Calculated properties

clean (110) surface of tungsten, inhibitor layer of 1-hexyne (bound by BuCCH → C6H9* + ½ H2), 1.48 nm² supercell, coverage of 0.7 molecules/nm² / r2SCAN+rVV10 / mean carbon-tungsten bond length to the surface: 2.20 Å / average Bader partial charge of the largest surface-bound fragment of a molecule: -1.51 e / dipole moment change per cell with respect to the uninhibited surface (positive end outward = positive): 0.43 e Å